H interstitial at the SiO2/Si0.5Ge0.5(001) interface (Si0.5Ge0.5 strained to Si), 4.0 Å into the Si0.5Ge0.5 from interface 2, bonded to 2 Si at charge +1, bonded to 1 Si at charge -1 | HSE06 (remark: one site in one model; this method missed its lab check) | isotropic part of the 73Ge hyperfine tensor at the atom with the largest spin, charge state 0 -33.4 MHz